Task: estimate the PBE result for hcp Re (P6₃/mmc, hexagonal) (+1.2% biaxial strain parallel to (0001)) (remark: doubtful).
Answer: ⟨vF⟩ 4.598 10⁵ m/s

Task: estimate the PBEsol result for B2 IrAl (pressurized to 8 GPa).
Answer: ⟨vF⟩ 4.126 10⁵ m/s, direction-averaged Drude plasma frequency 4.361 eV and ⟨ρλ⟩ (orientational average) 23.57 10⁻¹⁶ Ω m²